Simulation summary

compound  symmetry  case  theory  remark  result
surface step MoI₄* + Si* ⟶ MoI₃* + SiI* on tetragonal MoSi₂(112) terminated by Si  -  -  harmonic transition-state theory on optB88-vdW//rev-vdW-DF2  the same calculation in rev-vdW-DF2 missed its lab check on barriers; a lower path, on which other bonds change too, may exist  log10 of the forward rate constant in s⁻¹ at 200 °C, per site at unit coverages 2.7; log10 of the forward rate constant in s⁻¹ at 300 °C, per site at unit coverages 4.4; log10 of the forward rate constant in s⁻¹ at 400 °C, per site at unit coverages 5.6
CaSi₂  R-3m  C_Si, 6c silicon site, first neighbor another silicon atom 2.38 Å away  r²SCAN  not checked against measurements  formation energy relative to the most stable C site in the extreme Ca-rich limit, where a native defect has zero formation energy 0.00 eV; formation energy relative to the most stable C site in the extreme Si-rich limit, where a native defect has zero formation energy 0.00 eV; relative formation energy of C (most stable site = 0) at chemical potentials midway between the two limits 0.00 eV
Mo(110), with half a layer of O in threefold hollows (2×1)  -  one impact of a neutral 25 eV Ar atom, incident along the normal, aimed at a point 0.1 Å from the highest Mo atom, on a line that passes 1.77 Å from O 1.1 Å above the top and 1.78 Å from O 1.1 Å above the top, slab at 0 K, at the moment of the greatest force on the projectile  RPBE on r2SCAN geometries  not checked against measurements; one trajectory, not a mean  system potential energy measured from that of the unperturbed target and the free projectile 18.05 eV
gas-phase dissociation GeH(vinyl) → GeH + C2H3  -  -  ωB97M-V//ωB97X-D3(BJ)  not checked against measurements  D_0 3.14 eV
InGaZnO₄  P2/m  V_In-Ga_Zn pair, chemically ordered cations, lowest-energy relaxed structure in each charge state  HSE06  not checked against measurements  relaxation volume ΔV_rel of the -2 charge state, Fermi energy at the valence band edge -1.2 Å^3; relaxation volume in charge state -2 with the Fermi level at the conduction band minimum -8.6 Å^3; rate of change of the formation energy with equibiaxial tensile strain in (001), charge -2, Fermi level at the top of the valence band 7 meV/%; linear coefficient of E_f(ε) for uniaxial stress in the [100] direction, ε > 0 in tension, charge state -2, εF at the VBM 22 meV/%
isolated system of one neutral fluorine atom and one neutral bromine atom  -  spin-polarized (unrestricted), lowest state found  scalar-relativistic r2SCAN  -  expectation value of S² at a separation of 0.45 Å 0.50; expectation value of S² at a separation of 0.5 Å 2.00; expectation value of S² at a separation of 0.6 Å 0.00; expectation value of S² at a separation of 0.7 Å 0.00; expectation value of S² at a separation of 0.8 Å 0.00; expectation value of S² at a separation of 0.9 Å 0.00
isolated system of one neutral chlorine atom and one neutral nickel atom  -  sign convention: + for a positive Ni end, state: lowest found  scalar-relativistic r2SCAN  -  dipole moment at a separation of 1.1 Å 1.71 D; dipole moment at a separation of 1.2 Å 2.00 D; dipole moment at a separation of 1.3 Å 2.16 D; dipole moment at a separation of 1.4 Å 2.31 D; dipole moment at a separation of 1.5 Å 2.51 D; dipole moment at a separation of 1.6 Å 2.75 D
a-In–Ga–Zn–O with cation ratio In:Ga:Zn = 2:1:1  -  In atom (neighbours O at 2.08, 2.12, 2.15 and 2.28 Å; nearest metal Ga at 3.06 Å; 1.82 Å from the defect) with the most spin in its sphere at an O vacancy (charge +1; the missing O was bonded to 3 In; nearest metals In at 1.8 Å, In at 2.1 Å, In at 2.3 Å, In at 3.1 Å and Ga at 3.3 Å)  r²SCAN  a learned potential made the glass; it may ionize in a larger cell; this form is never the stable one in HSE06  s-like net spin within the atom's PAW radius 0.101 electrons; p contribution to the atom's net spin in its projector augmented-wave (PAW) sphere 0.061 electrons; d spin density integrated over the atom's PAW sphere 0.004 electrons